Simulation summary

LDA predicts that the Va_Bi[0] defect (next to 8 Bi and 4 La) in CaLaBi6 (P4/mmm) (periodic cell with 32 atoms) has a density of states within about 0.4 eV of the Fermi level of 0.574 states/eV per atom.

r2SCAN gives the Ta_Ca defect (11-fold site) in Ca2CuGe2 (C2/m) (substitution level 1/12) a substitution energy of 2.45 eV.

PBEsol predicts that PbCd5S3Te3 (Cm) has a calculated widest gap near the Fermi level of 0.972 eV and a calculated gap between filled and empty levels of 0.972 eV.

PBEsol predicts that the (10-10) surface of ThPtIn (P-62m) (6.5 Å film) has a surface energy of 1.60 J/m².

r²SCAN-L gives the Va_Si[0] defect (site 5 of 5) in TiCo2NiSi5 (P3m1) (relative to the pure elements, supercell of 36 atoms) (remark: doubtful: it includes the strain energy of another functional's geometry) a defect formation energy of 2.47 eV.

HSE06 gives TlScO2 (Ima2) a volume of 18.3 Å³ per atom.

HSEsol+SOC predicts that barium thioaluminate (100) (I422) (film thickness 15.3 Å) (remark: doubtful: it includes the strain energy of another functional's geometry) has a surface energy of 0.26 J/m².

HSE06 predicts that BaScAuS3 (P2_1/m) has a calculated band gap of 0.97 eV.

PBEsol predicts that P substituting for S (4-fold site) in Ir3S8 (R-3) (1 in 24) has a density of states within about 0.4 eV of the Fermi level of 0.122 states/eV per atom.

HSE12 gives NbW3C4 (Fmm2) (remark: doubtful: it includes the strain energy of another functional's geometry) an energy of mixing from WC and NbC in the P-6m2 structure of 15.96 meV/atom.

r2SCAN predicts that Ru2CoNi (P-6m2) has a lattice constant a of 2.627 Å and a lattice constant c of 8.182 Å.

PET-OMat-S (machine-learned potential) gives the (10-11) surface of SrMn2F6 (P-31m) (14.0 Å film) a surface energy of 0.42 J/m².